Computed values

* elementary step MoF6* + Si* → MoF5* + SiF* on Mo(111): r2SCAN+rVV10//rev-vdW-DF2 (remark: the same calculation in rev-vdW-DF2 missed its lab check; the path may rise further; only an estimate, as no saddle converged; the top lies below the separated reactants or products) reaction barrier referenced to the separately adsorbed reactants -0.01 eV
* RhSi (Pnma), Mn diffusion via vacancies, on Rh's site, paired with a vacancy of Rh, axes b < a < c: r2SCAN meta-GGA (remark: not checked against measurements) binding energy of the solute–vacancy pair (positive values mean binding) 0.21 eV
* amorphous Si2N2O with 1.7 NH2, 3.4 OH and 3.4 NH per nm², etch step (*O)SiF3 + HF(g) + HF(g) → *OH + HF(g) + SiF4(g) (HF breaking the last Si-O back bond, with a second HF as the proton's relay; once the site has reacted with 2 HF; the site also has a dative bond to *NH2), at the Si that starts bonded to F at 1.64, F at 1.64, F at 1.67, N at 1.75 and O at 1.77 Å, whose 1.77 Å bond breaks, 1.18 nm² cell: rev-vdW-DF2//r2SCAN+rVV10 (remark: not checked against measurements; its edge-sharing tetrahedra may be unusually reactive; one patch of a glass that a learned potential made; one site of one small amorphous model; the by-product is still bonded; the reference surface relaxed to a lower form; the surface is metastable, as it has a lower form) adsorbed product complex energy with respect to the isolated reactants -0.97 eV, combined desorption energy of the two volatile products 0.65 eV
* non-crystalline In-Zn oxide of metal composition In:Zn = 1:5, Zn atom (bonded to 4 O; 3.76 Å from the defect) at interstitial H (charge -1; as a hydroxyl; nearest metals Zn at 2.4 Å, Zn at 2.5 Å, Zn at 2.7 Å, Zn at 2.8 Å and Zn at 2.8 Å): HSE06 on r2SCAN geometries (remark: such values missed their lab check; a learned potential made the glass; it may ionize in a larger cell; metals trap two of the electrons, and in HSE06 such forms are almost never as stable as charge +1) ⁶⁷Zn C_Q -29.3 MHz
* the gas-phase protolysis TiH2Br2 + H2 → TiH3Br + HBr: collision-limit rate theory on PW6B95-D3(BJ)//ωB97X-D3(BJ) (remark: the same calculation in ωB97M-V missed its lab check on rates; no saddle was found, and the real rate may be far lower) upper-bound log₁₀[k_∞(100 °C)/(cm³ molec⁻¹ s⁻¹)] -36.4, upper-bound log₁₀[k_∞(200 °C)/(cm³ molec⁻¹ s⁻¹)] -30.4, upper-bound log₁₀[k_∞(300 °C)/(cm³ molec⁻¹ s⁻¹)] -26.5, upper-bound log₁₀[k_∞(400 °C)/(cm³ molec⁻¹ s⁻¹)] -23.8
* the gas-phase oxidative addition Co(CO)2(NO) + HBr → CoHBr(CO)2(NO): r2SCAN-D4//ωB97X-D3(BJ) (remark: the same calculation in ωB97M-V missed its lab check on transition metals' reaction enthalpies; spin-contaminated; the path may end in a higher isomer of the product) ΔH_rxn at 298 K -65.3 kJ mol⁻¹
* Ag (Fm-3m), dissolved Ru: PBEsol on r2SCAN geometries (remark: the same calculation in r2SCAN missed its lab check on differences between solutes) equilibrium E_a for diffusion via vacancies, from the ground-state site 2.35 eV
* hydroxylated α-Al2O3(0001) (15.3 bridging OH/nm²), Sn atom (bonded to 2 Cl, and to O of the surface) of intact adsorbed SnCl2, coverage 0.73 per nm²: r2SCAN on r2SCAN+rVV10 geometries Q_Bader of Sn (ground state) 1.34 e, Bader charge on core-ionised Sn, counting the hole's positive charge 1.75 e, ΔN_Bader of the adsorbate (core-hole state minus ground state, overestimates charge transfer) 0.28
* alpha-quartz SiO2, Li interstitial adjacent to C on the Si site, in its lowest form at each charge: r2SCAN meta-GGA (remark: not checked against measurements) Ω_rel for q = +1 with E_F at the valence-band maximum -25.0 Å3, relaxation volume at charge +1, Fermi level at the bottom of the conduction band -10.1 Å3, sensitivity of the defect formation energy to biaxial tensile strain in the (001) plane, charge state +1, electron chemical potential at the VBM 95 meV/%, dE_f/dε for uniaxial stress ∥ [100] (ε > 0 in tension, q = +1, E_F = E_VBM, min. over orientations) 15 meV/%, upper limit over orientations of the formation energy vs. tensile strain slope, uniaxial stress along [100], charge +1, Fermi energy at the valence band edge 52 meV/%
* surface decomposition of CH2NH2* to CHNH2* + H* on the Al termination of NiAl(100): rev-vdW-DF2 (remark: not checked against measurements) ΔE_rxn (species adsorbed separately) 0.23 eV
* rhombohedral Bi2Se3 (R-3m), Re on Bi's site: r2SCAN+rVV10 minimum Re–Se interatomic distance in charge state +2 2.48 angstrom, rhenium displacement from the lattice site in the +2 charge state 0.20 angstrom, minimum Re–Se interatomic distance in charge state +1 2.56 angstrom, rhenium displacement from the lattice site in the +1 charge state 0.25 angstrom
* exchange reaction WH3F3(g) + AlH3(g) → WH4F2(g) + AlH2F(g): CCSD(T)//ωB97X-D3(BJ) (remark: not checked against measurements) ΔH_rxn at 298 K -70.1 kJ mol⁻¹
* Hf0.5Zr0.5O2:Ca (Pca2₁, 6.25% cation-site substitution, 3.12% of O sites vacant for charge balance), (111) film at -2% biaxial strain, one quasi-random Hf15Zr15Ca2O62 cell, lowest unconstrained path found for polarization reversal in 32 formula units: r2SCAN+rVV10 transition-state volume per cation 33.73 Å3, calculated band gap E_g (at the transition state) 4.34 eV
* zircon (ZrSiO4), H interstitial adjacent to La on the Zr site, charge +2, spin 1, about C1 symmetry, nucleus: O with 1 Si at 1.64 Å and 1 Zr at 2.09 Å, 6.8 Å from the atom with the most spin: HSE06 hybrid DFT (remark: the defect's images may have set the spin's place) ¹⁷O HFC principal value A_ii (lowest in magnitude) 9.10 MHz, ¹⁷O principal hyperfine coupling constant (middle by magnitude) 9.62 MHz, largest-magnitude principal value of the ¹⁷O hyperfine tensor -118 MHz, core-polarization contribution to the ¹⁷O isotropic hyperfine coupling constant 35.8 MHz
* the reactant complex of the gas-phase addition MoOCl4 + SiH3N(CH3)2 → Mo(N(CH3)2)(SiH3O)Cl4, singlet: r2SCAN-D4//ωB97X-D3(BJ) (remark: not checked against measurements) ΔH_298 with respect to the isolated reactants -28.3 kJ mol⁻¹
* amorphous In-Ga-Zn-O (In:Ga:Zn = 4:1:1), O atom (bonded to 2 In and 2 Ga; 3.68 Å from the defect) at an O vacancy with one H 2.9 Å away (charge -1; as H on metal; the missing O was bonded to 3 In and 1 Zn; the metals nearest to the vacant site are In at 1.9 Å, In at 2.1 Å, Zn at 2.2 Å, In at 2.2 Å and In at 3.6 Å): HSE06 on r2SCAN geometries (remark: such values missed their lab check; a learned potential made the glass; it may ionize in a larger cell; metals trap two of the electrons, and in HSE06 such forms are almost never as stable as charge +1) ¹⁷O quadrupole coupling constant (C_Q) -2.36 MHz
* rutile TiO2, O vacancy defect, net spin 0 μB at charge +2 and 1 μB at charge +1: HISS (remark: depends on the cell's size; from an extrapolated curve; such barriers missed their lab check, and real ones can be far lower) height of the crossing point above the initial-state minimum in the configuration coordinate diagram, electron capture at q = +2 0.02 eV, electron capture barrier from Marcus theory (initial charge state +2) 0.02 eV
* bare bixbyite Y2O3(111), recoil ejection of O from the surface, kick 25° from the outward normal at a random open azimuth to the O atom, which has 3 O-Y bonds to the surface and is outermost, 1.94 nm² cell at 0 K, one trajectory after a recoil of 12.43 eV: r2SCAN molecular dynamics normal kinetic energy of the O atom at 52.48 fs 1.51 eV, normal kinetic energy of the O atom at 64.73 fs 1.26 eV
* (001)-oriented polar orthorhombic Hf0.5Zr0.5O2 (space group Pca2_1) between short-circuited titanium-terminated TiC(111) electrodes, 8 cation planes thick, ordered alloy, rock-salt TiC strained to fit the film, abrupt single-domain model, polarization counted from cubic fluorite, polarized from bottom to top, with one O moved from the film's outermost layer into the electrode at the top interface, one per 79 Å², neutral cell, planes counted from the interface that the polarization points away from: r2SCAN+rVV10 (remark: not checked against measurements; an electrode reconstructed; the defect may be spread over several sites; the film became distorted at an interface) defect-induced band-edge shift in cation plane 7 (referenced to E_F) 0.28 eV, defect-induced band-edge shift in cation plane 8 (referenced to E_F) 0.21 eV
* HfZrO4 (P-1), Rh on the Hf site, an ordered alloy: G0W0 from r2SCAN + r2SCAN relaxation energies (remark: less sure for a partly filled d or f shell; the host's gap may be too narrow; not converged with the cell's size; not checked against measurements) (−/0) charge transition level above the VBM 2.01 eV, (3−/−) charge transition level above the VBM 4.26 eV
* diamond-cubic Ge, Si substitutional adjacent to a N substitutional, at the measured lattice, charge 0, spin 1/2, about Cs symmetry, nucleus: Ge with 4 Ge at 2.45 Å, 4.0 Å from the atom with the most spin, mean of 2 alike: PBEsol on HSE06 geometries atomic spin population (Voronoi partitioning) 0.032 electrons
* amorphous In-Ga-Zn-O (In:Ga:Zn = 1:3:6), Ga atom (bonded to 4 O at 1.83 to 1.93 Å), defect-free, quenched sample 7: HSE06 on r2SCAN geometries (remark: such values missed their lab check; a learned potential made the glass) nuclear quadrupole coupling constant C_Q of ⁷¹Ga 17.7 MHz
* ZrN (Fm-3m), in shear on (110) along [001], other stresses relaxed: r2SCAN meta-GGA relative volume change at 1.4% shear strain 0.0 %, relative volume change at 3.5% shear strain 0.0 %, relative volume change at 7% shear strain 0.0 %, relative volume change at 10.5% shear strain 0.0 %, relative volume change at 14% shear strain 0.0 %, relative volume change at 17.5% shear strain 0.0 %
* (0001) face of wurtzite-structure ZnO after hydroxylation, carrying 5.6 OH bridges per nm², surface Zn atom (bonded to H and 3 O; 1.1 Å below the adsorbate-free surface's top heavy atom) beside intact adsorbed SiH4, coverage 0.92 per nm²: PBEsol ΔSCF on r2SCAN+rVV10 geometries (remark: its lab check passed, but had no case like this; the slab has an unscreened polarization field; the slab's own field lowers the top's lines by roughly 0.2 eV against the substrate's; at best metastable, as a reacted form is lower; a bond of the surface opens) binding energy offset of the zinc 2p3/2 photoemission peak from the substrate's own peak 0.13 eV